crystal	symmetry	case	functional	remark	result
4H-SiC	-	Zn at an interstitial site (Zn_{i}), μ_i = μ_i(pure element) for every species	r2SCAN with HSE06 band edges	a lower state may be missing; not checked against measurements	formation energy for E_F in the middle of the band gap 6.39 eV; favoured charge state with the Fermi energy at the middle of the band gap 2 e
zinc-blende GeSi	-	Br substitutional on Ge (Br_{Ge}), μ_i = μ_i(pure element) for every species	rev-vdW-DF2 with HSE06 band edges	a lower state may be missing; not checked against measurements	formation energy for E_F in the middle of the band gap 3.01 eV; favoured charge state with the Fermi energy at the middle of the band gap 1 e
zircon (ZrSiO4)	-	Sc substitutional on Zr (Sc_{Zr}), μ_i = μ_i(pure element) for every species	rev-vdW-DF2 with HSE06 band edges	not checked against measurements	formation energy for E_F in the middle of the band gap 0.74 eV; favoured charge state with the Fermi energy at the middle of the band gap -1 e
InAl7N8	Cm	Sn on Al's site, an ordered alloy, on the 2a site with 4 N neighbours at a mean 1.91 Å, with the pure elements as reservoirs	HSE06	a lower state may be missing; not checked against measurements	formation energy for E_F in the middle of the band gap 3.62 eV; favoured charge state with the Fermi energy at the middle of the band gap 1 e; formation energy (charge +1, Fermi level at VBM) 1.35 eV; formation energy (charge -1, Fermi level at VBM) 9.41 eV
Al7BN8	Cm	C on N's site, an ordered alloy, on the 2a site with 1 B + 3 Al neighbours at a mean 1.83 Å, with the pure elements as reservoirs	r2SCAN with HSE06 band edges	not checked against measurements	formation energy for E_F in the middle of the band gap 3.82 eV; favoured charge state with the Fermi energy at the middle of the band gap -1 e
zinc-blende GaAs	F-43m, cubic	Fe substitutional on Ga (Fe_{Ga}), μ_i = μ_i(pure element) for every species	r2SCAN with HSE06 band edges	not checked against measurements	formation energy for E_F in the middle of the band gap 1.60 eV; favoured charge state with the Fermi energy at the middle of the band gap -1 e
ferroelectric LiNbO3	R3c	W on Nb's site, with the pure elements as reservoirs	HSE06	a hybrid suits this metal reservoir poorly; not checked against measurements	formation energy for E_F in the middle of the band gap 1.41 eV; favoured charge state with the Fermi energy at the middle of the band gap 1 e; formation energy (charge +1, Fermi level at VBM) -1.21 eV; formation energy (charge 0, Fermi level at VBM) 3.12 eV; formation energy (charge -1, Fermi level at VBM) 7.63 eV
β-Si3N4	P63/m, hexagonal	Ti substitutional on Si (Ti_{Si}), μ_i = μ_i(pure element) for every species	rev-vdW-DF2 with HSE06 band edges	not checked against measurements	formation energy for E_F in the middle of the band gap 0.26 eV; favoured charge state with the Fermi energy at the middle of the band gap 0.00 e
C	Fd-3m	Pb on C's site, with the pure elements as reservoirs	rev-vdW-DF2 with HSE06 band edges	not converged with the cell's size; not checked against measurements	formation energy for E_F in the middle of the band gap 17.18 eV; favoured charge state with the Fermi energy at the middle of the band gap 0.00 e
zinc-blende BP	F-43m	interstitial Al, with the pure elements as reservoirs	rev-vdW-DF2 with HSE06 band edges	a lower state may be missing; an unsure finite-size correction; not checked against measurements	formation energy for E_F in the middle of the band gap 6.95 eV; favoured charge state with the Fermi energy at the middle of the band gap 2 e
hexagonal La2O3	P-3m1	Ce on La's site, with the pure elements as reservoirs	rev-vdW-DF2 with HSE06 band edges	not checked against measurements	formation energy for E_F in the middle of the band gap -0.17 eV; favoured charge state with the Fermi energy at the middle of the band gap 1 e
2H-WSe2	-	Co at an interstitial site (Co_{i}), μ_i = μ_i(pure element) for every species	HSE06	a lower state may be missing; a hybrid suits this metal reservoir poorly; not checked against measurements	formation energy for E_F in the middle of the band gap 1.51 eV; favoured charge state with the Fermi energy at the middle of the band gap 1 e; formation energy (charge +1, Fermi level at VBM) 0.76 eV; formation energy (charge 0, Fermi level at VBM) 1.96 eV
monoclinic ZrO2	P21/c	Ca on Zr's site, with the pure elements as reservoirs	HSE06	a hybrid suits this metal reservoir poorly; not checked against measurements	formation energy for E_F in the middle of the band gap 3.90 eV; favoured charge state with the Fermi energy at the middle of the band gap -2 e; formation energy (charge 0, Fermi level at VBM) 6.61 eV; formation energy (charge -2, Fermi level at VBM) 9.17 eV
zinc-blende AlAs	-	Ru at an interstitial site (Ru_{i}), μ_i = μ_i(pure element) for every species	HSE06	a lower state may be missing; a hybrid suits this metal reservoir poorly; not checked against measurements	formation energy for E_F in the middle of the band gap 1.78 eV; favoured charge state with the Fermi energy at the middle of the band gap 0.00 e; formation energy (charge +2, Fermi level at VBM) 0.33 eV; formation energy (charge +1, Fermi level at VBM) 0.80 eV; formation energy (charge 0, Fermi level at VBM) 1.78 eV
rhombohedral BaTiO3	-	As substitutional on Ba (As_{Ba}), μ_i = μ_i(pure element) for every species	HSE06	not checked against measurements	formation energy for E_F in the middle of the band gap 4.64 eV; favoured charge state with the Fermi energy at the middle of the band gap 1 e; formation energy (charge +3, Fermi level at VBM) 1.26 eV; formation energy (charge +1, Fermi level at VBM) 2.50 eV
cubic CaF2	-	Y substitutional on Ca (Y_{Ca}), μ_i = μ_i(pure element) for every species	r2SCAN with HSE06 band edges	not checked against measurements	formation energy for E_F in the middle of the band gap -1.89 eV; favoured charge state with the Fermi energy at the middle of the band gap 1 e
Si2CN4	Aea2, orthorhombic	B at an interstitial site (B_{i}), μ_i = μ_i(pure element) for every species	rev-vdW-DF2 with HSE06 band edges	a lower state may be missing; not checked against measurements	formation energy for E_F in the middle of the band gap 2.68 eV; favoured charge state with the Fermi energy at the middle of the band gap 0.00 e
rhombohedral Sb2Te3	-	vanadium substitutional on Sb, μ_i = μ_i(pure element) for every species	r2SCAN+rVV10 with HSE06 band edges	an unsure finite-size correction; not checked against measurements	formation energy for E_F in the middle of the band gap -1.02 eV; favoured charge state with the Fermi energy at the middle of the band gap -1 e
rhombohedral LaAlO3	-	Sn substitutional on Al (Sn_{Al}), μ_i = μ_i(pure element) for every species	rev-vdW-DF2 with HSE06 band edges	not checked against measurements	formation energy for E_F in the middle of the band gap 5.18 eV; favoured charge state with the Fermi energy at the middle of the band gap 1 e
HfZrO4	Cmmm, orthorhombic	P substitutional on Zr (P_{Zr}), μ_i = μ_i(pure element) for every species	r2SCAN with HSE06 band edges	not checked against measurements	formation energy for E_F in the middle of the band gap 6.60 eV; favoured charge state with the Fermi energy at the middle of the band gap 1 e
cubic Y2O3	Ia-3	interstitial Zn, with the pure elements as reservoirs	HSE06	a lower state may be missing; not checked against measurements	formation energy for E_F in the middle of the band gap 1.77 eV; favoured charge state with the Fermi energy at the middle of the band gap 2 e; formation energy (charge +2, Fermi level at VBM) -3.89 eV; formation energy (charge 0, Fermi level at VBM) 4.79 eV; formation energy (charge -1, Fermi level at VBM) 9.72 eV
B-Ta2O5	-	Ag at an interstitial site (Ag_{i}), μ_i = μ_i(pure element) for every species	HSE06	a lower state may be missing; not checked against measurements	formation energy for E_F in the middle of the band gap 1.64 eV; favoured charge state with the Fermi energy at the middle of the band gap 1 e; formation energy (charge +4, Fermi level at VBM) -3.62 eV; formation energy (charge +3, Fermi level at VBM) -2.99 eV; formation energy (charge +2, Fermi level at VBM) -1.99 eV; formation energy (charge +1, Fermi level at VBM) -0.74 eV
In3AlAs4	P-43m, cubic	Ti substitutional on In (Ti_{In}), atomically ordered alloy, each species in equilibrium with its pure elemental phase	r2SCAN+rVV10 with HSE06 band edges	not checked against measurements	formation energy for E_F in the middle of the band gap -0.05 eV; favoured charge state with the Fermi energy at the middle of the band gap 1 e
HfO2	Pca21	interstitial Cr, with the pure elements as reservoirs	HSE06	a lower state may be missing; a hybrid suits this metal reservoir poorly; not checked against measurements	formation energy for E_F in the middle of the band gap 2.10 eV; favoured charge state with the Fermi energy at the middle of the band gap 3 e; formation energy (charge +4, Fermi level at VBM) -7.75 eV; formation energy (charge +3, Fermi level at VBM) -7.01 eV; formation energy (charge +2, Fermi level at VBM) -3.35 eV; formation energy (charge +1, Fermi level at VBM) 0.73 eV
wurtzite CdS	P63mc, hexagonal	C at an interstitial site (C_{i}), μ_i = μ_i(pure element) for every species	HSE06	a lower state may be missing; not checked against measurements	formation energy for E_F in the middle of the band gap 4.95 eV; favoured charge state with the Fermi energy at the middle of the band gap 1 e; formation energy (charge +4, Fermi level at VBM) 2.13 eV; formation energy (charge +3, Fermi level at VBM) 2.29 eV; formation energy (charge +1, Fermi level at VBM) 3.83 eV; formation energy (charge 0, Fermi level at VBM) 5.30 eV
beta-Ga2O3	-	Cl at an interstitial site (Cl_{i}), μ_i = μ_i(pure element) for every species	HSE06	a lower state may be missing; not checked against measurements	formation energy for E_F in the middle of the band gap 4.17 eV; favoured charge state with the Fermi energy at the middle of the band gap 1 e; formation energy (charge +1, Fermi level at VBM) 2.06 eV; formation energy (charge -1, Fermi level at VBM) 7.72 eV
zinc-blende InSb	F-43m, cubic	Si substitutional on Sb (Si_{Sb}), μ_i = μ_i(pure element) for every species	r2SCAN+rVV10 with HSE06 band edges	an unsure finite-size correction; not checked against measurements	formation energy for E_F in the middle of the band gap 1.19 eV; favoured charge state with the Fermi energy at the middle of the band gap -1 e
rutile SnO2	-	Ag substitutional on Sn (Ag_{Sn}), μ_i = μ_i(pure element) for every species	r2SCAN with HSE06 band edges	not checked against measurements	formation energy for E_F in the middle of the band gap 7.17 eV; favoured charge state with the Fermi energy at the middle of the band gap 0.00 e
Aurivillius-phase SrBi2Ta2O9	Cmc21, orthorhombic	H at an interstitial site (H_{i}), μ_i = μ_i(pure element) for every species	HSE06	a lower state may be missing; not checked against measurements	formation energy for E_F in the middle of the band gap -0.97 eV; favoured charge state with the Fermi energy at the middle of the band gap 1 e; formation energy (charge +1, Fermi level at VBM) -2.86 eV
cubic BAs	-	Ta substitutional on B (Ta_{B}), μ_i = μ_i(pure element) for every species	r2SCAN with HSE06 band edges	not checked against measurements	formation energy for E_F in the middle of the band gap 5.03 eV; favoured charge state with the Fermi energy at the middle of the band gap 0.00 e
alpha-SnO	P4/nmm, tetragonal	Sc substitutional on Sn (Sc_{Sn}), μ_i = μ_i(pure element) for every species	rev-vdW-DF2 with HSE06 band edges	an unsure finite-size correction; not checked against measurements	formation energy for E_F in the middle of the band gap -3.14 eV; favoured charge state with the Fermi energy at the middle of the band gap 1 e
GeAsSe	Pnna, orthorhombic	Al at an interstitial site (Al_{i}), μ_i = μ_i(pure element) for every species	rev-vdW-DF2 with HSE06 band edges	a lower state may be missing; not checked against measurements	formation energy for E_F in the middle of the band gap 1.05 eV; favoured charge state with the Fermi energy at the middle of the band gap 1 e